* NbW₅Mo₂ in I4/mmm, #139, Sc_Nb, 1 in 4: DFT (PBEsol) substitution energy 0.69 eV
* La₃GaO in P4/mmm, #123, (110) facet, 5.3 Å film: rMS-RPBEl electronic density of states near the Fermi level (within about 0.2 eV) 0.862 states/eV per atom
* CaZrP in P4/nmm, (100) surface, 6.2 Å film: DFT (r2SCAN) mean nearest-neighbour (NN) spacing 2.812 angstrom, slab thickness between the outermost nuclei 4.352 angstrom, closest atom–atom distance 2.660 angstrom
* Nb₂MoTe₆ in C2/m, #12, isolated sheet, 1 layer: r2SCAN+D3(BJ) mean nearest-neighbour (NN) spacing 2.729 angstrom, thickness d from the bottommost to the topmost atom 3.958 angstrom, lattice constant a 3.613 angstrom, lattice constant b 18.73 angstrom